Compound & Symmetry & System & Theory & Remark & Result \\
\hline
Cu$_{3}$Ni(001) slab & Pmmn, orthorhombic & 12.9 Å film & EAM (force field) & - & γ$_{surf}$ 2.2 J/m2 \\
Al$_{2}$IrTi(100) slab & I-4m2, tetragonal & 11.7 Å film & MS-B86bl & - & calculated band-gap energy 0.0 eV \\
Y$_{2}$La$_{4}$O$_{9}$ & Cm, monoclinic & neutral La vacancy (VLa) (site 1 of 4), 30-atom cell & HSE06 & - & calculated largest energy gap near the Fermi level 2.734 eV; calculated highest occupied to lowest unoccupied eigenvalue gap 2.065 eV; total magnetic moment per cell 3 μ_B; highest spin magnetic moment among all atomic sites 0.776 μ_B \\
Sc$_{2}$N & P6$_{3}$mc, hexagonal & - & r2SCAN & - & calculated band-gap energy 0.0 eV \\
Rh$_{6}$CaAs$_{4}$ & P-6m2, hexagonal & - & rev-vdW-DF2 & - & DOS near E$_{F}$ (about ±0.4 eV) 0.489 states/eV per atom \\
HgSr$_{2}$P$_{2}$ & Cmc2$_{1}$, orthorhombic & P-site Te (TeP) (8-fold site), 1 in 12 & vdW-DF-cx & doubtful: it includes the strain energy of another functional's geometry & substitutional energy -0.1 eV \\
Na$_{2}$K$_{2}$SSe & P4mm, tetragonal & S-site As (AsS), 1 in 4 & SOGGA & - & substitutional energy 3.0 eV \\
Au8Sb & I4/mmm & - & PBEsol & - & DOS near E$_{F}$ (about ±0.2 eV) 0.326 states/eV per atom; Hill-averaged shear modulus G$_{H}$ 14.43 GPa; E$_{VRH}$ 41.95 GPa; elastic stiffness coefficient c$_{11}$ 169.4 GPa; elastic stiffness coefficient c$_{12}$ 138.8 GPa; elastic stiffness coefficient c$_{13}$ 148.2 GPa \\
Al$_{2}$CrV$_{3}$C$_{2}$(11-20) slab & P3m1, trigonal & 5.7 Å film & PBEsol & - & WF 4.0 eV \\
NiMnS$_{4}$ & - & S-site As (AsS) (next to 1 Mn and 2 Ni) in a sheet, 1 in 24 & r2SCAN & - & cell parameter a 3.340 Å; cell length b 5.726 Å; separation of the outermost nuclei along the surface normal 2.673 Å; average distance from the dopant site to its 3 nearest neighbors 2.412 Å; change in the in-plane area per atom -0.508 % \\
Al$_{8}$Cu$_{2}$Ni$_{2}$W$_{3}$Ru & Fmmm, orthorhombic & - & PET-OMat-S (machine-learned potential) & - & incompressibility 153 GPa \\
Ta3Nb2W5 & P2/m & neutral Nb-on-W antisite (next to 2 Nb, 2 Ta and 4 W), 40-atom cell, from the pure elements & PBEsol & - & formation energy 0.1 eV \\
Heusler Co2MnGa & Fm-3m & Al substituting for Co, 1 in 16 & PBEsol & - & cell parameter a 5.659 Å; average distance from the dopant site to its 8 nearest neighbors 2.511 Å; relative change in mean atomic volume 1.363 % \\
Al$_{2}$AuMg$_{8}$(001) slab & Immm, orthorhombic & 7.1 Å film & r2SCAN+rVV10 & doubtful & DOS near E$_{F}$ (about ±0.2 eV) 0.557 states/eV per atom \\
In$_{2}$Sb$_{4}$O$_{8}$BrCl & I4/mmm, tetragonal & - & PBEsol & doubtful: the cell and its end members may not have kept one structure & ΔE$_{mix}$ vs. P4/mmm InSb$_{2}$O$_{4}$Br and P4/mmm InSb$_{2}$O$_{4}$Cl 1.894 meV/atom \\
tetragonal strontium titanate & I4/mcm, tetragonal & Sr-site Gd (GdSr), 1 in 8 & PBEsol & - & substitutional energy -0.6 eV \\
TaNb3C2N2 & P-6m2 & neutral Nb vacancy (next to 6 N), 32-atom cell & r2SCAN & - & DOS near E$_{F}$ (about ±0.4 eV) 0.369 states/eV per atom \\
ZrTiCN & P4mm, tetragonal & C-site H (HC) (next to 5 Ti and 1 Zr), 1 in 8 & PBEsol & - & substitutional energy 0.4 eV \\
rhombohedral ScNa2KI6 & R3, no. 146 & neutral I vacancy (V_{I}) (site 1 of 2), 30-atom cell & LDA & - & total magnetic moment per cell 1 μ_B; highest spin magnetic moment among all atomic sites 0.414 μ_B \\
NiNb$_{5}$ & - & (010) surface slab, about 13 Å thick ({110} on the underlying cubic axes), with Ta for the outermost Nb & r2SCAN & - & WF 4.7 eV \\
Ag2Al2SSe3 & C2 & P substituting for S, 1 in 4 & SCAN+rVV10 & doubtful: it includes the strain energy of another functional's geometry & substitutional energy 2.0 eV \\
Cr3Si-type PtNb$_{3}$ & - & Pt-site Ni (NiPt), 1 in 8 & r2SCAN+rVV10 & - & DOS near E$_{F}$ (about ±0.4 eV) 1.042 states/eV per atom \\
Cu2HgSnTe4 & I-42m & Zn substituting for Cu, 1 in 8 & r2SCAN & - & cell parameter a 6.288 Å; c-axis length 12.43 Å; average distance from the dopant site to its 4 nearest neighbors 2.672 Å; relative change in mean atomic volume 1.467 % \\
CuPt$_{3}$Ca$_{2}$ & R-3m, rhombohedral & - & optB88-vdW & - & DOS near E$_{F}$ (about ±0.4 eV) 0.479 states/eV per atom \\